Computed values

We ran HSE06 on r2SCAN+rVV10 geometries on vacancy-compensated Al-doped Pca2₁ Hf0.5Zr0.5O2, Al on 6.25% of cation sites and vacancies on 1.56% of O sites (Hf15Zr15Al2O63 SQS (one configuration), (001) film strained biaxially by -3%, collective polarization reversal with role reversal of polar and spacer layers) (remark: not checked against measurements) and found that its ferroelectric switching barrier is 49.4 meV per formula unit.
We ran r2SCAN on Vac_O–H_i in sapphire (aluminum oxide) (q = -3) (remark: leaves out electrons in basins with no nucleus) and found that its average Bader charge of 3 O atoms 2.7 Å from the defect center is -1.70 e, its Q_O (Bader, single atom at r = 3.0 Å from the defect centre) is -1.67 e, its Q_Al (Bader, single atom at r = 3.0 Å from the defect centre) is 2.50 e, its Bader charge of one Al atom 3.1 Å from the defect center (lower value of the 2 types at that distance) is 2.35 e, its partial charge q from Bader analysis of one Al atom 3.1 Å away from the defect center, the higher in signed value of 2 types there is 2.51 e and its Q_O (Bader, single atom at r = 3.3 Å from the defect centre) is -1.70 e.
When one CH4 molecule in amorphous SiO2 (low density) (lowest-energy site in one cell, centered 3.2 Å from the nearest atom of the pristine glass, shortest contact H–O 2.68 Å) is calculated with r2SCAN on r2SCAN+rVV10 geometries (remark: not checked against measurements; the glass is a bond-switching model), the E_sol (vs. free gas, < 0 if bound) is -0.07 eV.
When the Se–Rb pair (neutral atoms, isolated) (lowest electronic state found, unrestricted calculation) is calculated with scalar-relativistic r2SCAN, the net number of unpaired electrons at 0.7 Å is 1, the net number of unpaired electrons at 0.8 Å is 1, the net number of unpaired electrons at 0.9 Å is 1, the net number of unpaired electrons at 1 Å is 1, the net number of unpaired electrons at 1.1 Å is 1 and the net number of unpaired electrons at 1.2 Å is 1.
We ran r2SCAN on the hcp Ru(0001)/7 F atoms per nm²/hcp Ru(0001) junction (layers listed bottom to top, close-packed directions aligned) (remark: an idealized interface) and found that its net Bader charge of the F normalized to interface area is -4.7 e/nm².
We ran HSE06 on an interstitial Cl atom in a stack of amorphous Al2O3 between two Mo(110) electrodes, with 6.2 excess O atoms per nm² (interface #1, 2.2 Å from the electrode's outermost atomic layer, 8.9×10¹³/cm²) (remark: one site in one model; includes another atom's leaving its site; not checked against measurements) and found that its E_f at the electrode's E_F (Cl2 molecule reference) is -1.16 eV.
We ran rev-vdW-DF2 on SiI3OC(CH3)(CHC(CH3)(O)) adsorption on Si-terminated NiSi2(111) (remark: a lower, chelated state may have been missed) and found that its d(O_ads–Si_surf), shortest is 1.70 Å, its d(C_ads–Si_surf), shortest is 2.00 Å, its maximum C-C bond length within the adsorbate is 1.52 Å, its longest C-O bond length in the adsorbate is 1.46 Å, its d(O–Si) in the adsorbate is 1.63 Å and its longest Si-I bond length in the adsorbate is 2.47 Å.
When the gas-phase reaction TiH(NMe2)3 → Ti(NMe2)2 + HNMe2 is calculated with PBE0-D3(BJ) (remark: not checked against measurements), the molar enthalpy of reaction, Δ_rH_m, at 298 K is 230.1 kJ mol⁻¹ and the molar reaction entropy Δ_rS_m at 298 K and 1 bar is 187 J/(mol K).
When polar orthorhombic (Pca21) HfO2 with Mg on 3.12% of the cation sites and compensating vacancies on 1.56% of the O sites ((001) film at +2% biaxial strain, one quasi-random Hf31MgO63 cell) is calculated with PBEsol (remark: not checked against measurements), the unit-cell dimension a is 5.325 Å, the unit-cell parameter b is 5.116 Å and the c is 4.996 Å.
When wurtzite GaN with hafnium substituted on 6.25% of cation sites and a compensating cation-vacancy concentration of 2.08% of cation sites (zero stress, one Ga44Hf3N48 special quasirandom structure (SQS), single-domain) is calculated with r2SCAN+rVV10, the clamped-ion piezoelectric constant e33 is -0.86 C/m2, the e33, ionic part is 1.79 C/m2 and the clamped-ion elastic modulus C33 is 442 GPa.
We ran r2SCAN on Ti_Si–H_i in 4H-silicon carbide (4H polytype, charge state +1, point group Cs) and found that its H-C bond distance at the defect site is 1.082 Å and its total spin magnetic moment is 0 μ_B.
We ran r2SCAN on interstitial F at the coincidence interface of NiAl(110) with bcc Ta(110) (energetically preferred site, coverage of one solute per 0.70 nm², surface cells matched 2:3, misorientation 0°, Ta in-plane strains 0.1% and 0.1%) (remark: an idealized interface, with no sites tried inside the Ta) and found that its r_min(F–Ta) measured from the solute is 2.13 Å, its Bader charge on the F solute atom is -0.87 e and its atomic volume of the F solute (Voronoi) is 11.7 Å3.
When the point defect Sb_Mo in molybdenite (molybdenum disulphide) in No. 194 is calculated with HSE06 (remark: this method missed its lab check on levels), the zero-phonon transition energy for electron capture by the q = 0 defect is 1.23 eV, the relaxation energy for electron capture in charge state 0 is 0.05 eV, the emission peak energy for radiative electron capture in charge state 0 is 1.17 eV and the photoluminescence linewidth at 300 K for recombination of a conduction-band electron with the defect in charge state 0 is 0.12 eV.
When a Zn atom (bonded to 5 O at 2.02 to 2.25 Å) in a-In–Ga–Zn–O with cation ratio In:Ga:Zn = 10:1:1 (quenched sample no. 3, free of defects) is calculated with LAK on r2SCAN geometries (remark: such values missed their lab check; a learned potential made the glass), the C_Q (e²qQ/h) of ⁶⁷Zn is 13.4 MHz.
We ran HSE06-D3(BJ)//r2SCAN+rVV10 on the reaction SiH3CH3(g) + H* → SiH2CH3* + H2(g) (exchange with a surface group; the molecule's Si atom gives one of its own H atoms to the leaving group, and takes the surface's) at a surface Si atom on H-passivated Si(110) (simulation box cross-sectional area: 1.25 nm2) (remark: its k-points omit Γ, so the gap may be too wide) and found that its energy of the slab's lowest unoccupied state relative to the vacuum level after reaction and removal of any gas-phase product is -2.91 eV.
We ran ωB97M-V//r2SCAN+rVV10 on the reaction OH* + EtSH → SEt* + H2O (surface group's replacement) on hydroxylated monoclinic HfO2(-111), with 2.3 terminal OH and 2.3 bridging OH per nm² (1.31 nm² cell) (remark: not checked against measurements; the barrier may be largely the molecule's release from another site) and found that its activation barrier relative to the adsorbed state is 0.46 eV, its TS energy vs. separated reactants is -0.64 eV, its energy barrier of the reverse surface reaction, from adsorbed products is 0.37 eV and its overall energy barrier including desorption (largest rise from any state to a later one) is 1.16 eV.